crystal	case	theory	remark	H − H(separated reactants) at 298 K [kJ/mol]
reactant complex (RC) for the insertion reaction NbCl₅ + SiF₂ → Nb(SiClF₂)Cl₄ in the gas phase	spin multiplicity 1	PBE0-D3(BJ)//ωB97X-D3(BJ)	not checked against measurements	-35.1
an intermediate of the gas-phase ligand exchange MoF5 + Al(CH3)2Cl → MoClF4 + Al(CH3)2F	doublet, with both the old and the new bonds	PW6B95-D3(BJ)//ωB97X-D3(BJ) (ωB97X-V for some structures)	not checked against measurements	-147.8
entrance-channel complex of the gas-phase RhCl(PF₃)₂ + SiH₂Cl₂ → Rh(SiH₂Cl)Cl₂(PF₃)₂ oxidative addition	spin multiplicity 1	ωB97M-V//ωB97X-D3(BJ)	not checked against measurements	-75.5
pre-reactive complex for gas-phase ligand exchange between CuCl and SiH(CH₃)₃ to form CuH and SiCl(CH₃)₃	spin multiplicity 1	PBE0-D3(BJ)//ωB97X-D3(BJ)	not checked against measurements	-120.6
the reactant complex of the gas-phase ligand exchange RuF5 + AlCl3 → RuClF4 + AlCl2F	quartet	PW6B95-D3(BJ)//ωB97X-D3(BJ)	not checked against measurements; spin-contaminated	-110.0
reactant complex of the gas-phase reaction Hf(N(CH3)2)4 + SiH(NH2)3 → HfH(N(CH3)2)3 + Si(NH2)3(N(CH3)2)	singlet; second reactant: a molecular model of a hydride on nitride; surface modeled: silicon nitride	r²SCAN-D4//ωB97X-D3(BJ)	not checked against measurements	-81.4
CH₃CH₂OH···Si(OCH₃)(OSiH₃)₃ reactant complex on the gas-phase pathway to CH₃OH + Si(OSiH₃)₃(OCH₂CH₃)	singlet; second reactant: a molecular model of a methoxy group; surface modeled: silica	PBE0-D3(BJ)//ωB97X-D3(BJ)	not checked against measurements	-28.8
intermediate in the oxidative addition reaction PtCl₂(CO) + H₂ → PtH₂Cl₂(CO) in the gas phase	singlet state, old and new bonds both present	PBE0-D3(BJ)//ωB97X-D3(BJ)	not checked against measurements	-68.1